Calculated properties

- gaseous Pt(CO)3(py), py: pyridine: PBE0-D3(BJ) r(Pt-C) between the central atom and the ligand 1.911 Å, r(Pt-N) between the central atom and the ligand 2.458 Å, central Pt atomic charge from intrinsic atomic orbitals 0.68 e, QTAIM atomic charge q(Pt) at the central atom 0.33 e